Simulation summary

Within DFT-PBE, Ti3Pt3Ge2Si (I-4m2, No. 119) is found to have a lattice constant a of 4.212 angstrom, a unit-cell parameter c of 17.89 angstrom, a D_calc of 9.442 g/cm³, an avg. NN distance rNN of 2.572 angstrom and a closest atom–atom distance of 2.551 angstrom. Within DFT-PBEsol, GeSi2N4 (R3m, No. 160) is found to have a lattice constant a of 5.580 angstrom and a unit-cell parameter c of 13.74 angstrom. Within DFT-r2SCAN, a Si-on-As substitution (SiAs) (site 1 of 2) in In5P3As2 (Cm, No. 8) (16.7% Si) is found to have a lattice constant a of 14.05 angstrom, a unit-cell edge length b of 4.215 angstrom, a unit-cell parameter c of 10.36 angstrom, an average distance from the dopant site to its 4 nearest neighbors of 2.567 angstrom and a change in cell volume per atom of -0.179 %. Measurements on Sc2Te3 (hexagonal) find a density of 5.29 g/cm³ (298 K). scandium(III) telluride (R-3m, No. 166) was studied in PBE+D3(BJ), where its lattice constant a equals 4.062 angstrom, its unit-cell parameter c equals 29.85 angstrom, its D_calc equals 5.521 g/cm³, its avg. NN distance rNN equals 2.859 angstrom and its mean interlayer distance equals 9.949 angstrom. Sr3VRuO7 (I4mm, No. 107) was studied in DFT-PBE, where its lattice constant a equals 3.929 angstrom and its unit-cell parameter c equals 20.21 angstrom. An Al-on-Zn substitution (AlZn) (site 3 of 3) in CoZn3O4 (Pm, No. 6) (1 in 12) was studied in DFT-PBEsol, where its lattice constant a equals 5.213 angstrom, its unit-cell edge length b equals 3.198 angstrom, its unit-cell parameter c equals 5.584 angstrom, its average distance from the dopant site to its 4 nearest neighbors equals 1.800 angstrom and its change in cell volume per atom equals -0.327 %. An O-on-N substitution (ON) (site 3 of 4) in TaW2N3 (P-6m2, No. 187) (16.7% O) was studied in DFT-PBEsol, where its lattice constant a equals 2.870 angstrom, its unit-cell parameter c equals 19.16 angstrom, its average distance from the dopant site to its 6 nearest neighbors equals 2.418 angstrom and its change in cell volume per atom equals 10.71 %. Experiment gives NbB2 (P6/mmm) a = 3.086, c = 3.306 Å (AlB2 type, X-ray diffraction). Within DFT-r2SCAN, AlB2-type niobium diboride is found to have a lattice constant a of 3.100 angstrom and a unit-cell parameter c of 3.327 angstrom.